DFT results

formula  space group  method  volume [Å3/atom]
Al$_{3}$Ga$_{2}$P$_{5}$  No. 44  r2SCAN meta-GGA  20.4